DFT results

* Y4CoCuS2 (space group Amm2, No. 38), +3% isotropic strain within the (001) plane: r²SCAN maximum distance from Cu to its first-shell neighbors 2.490 Å, (001) out-of-plane strain -2.147 %
* CuGe2As3 (space group Cc, No. 9), under an applied pressure of 2 GPa: r²SCAN maximum distance from Cu to its first-shell neighbors 2.339 Å, relative volume change -2.553 %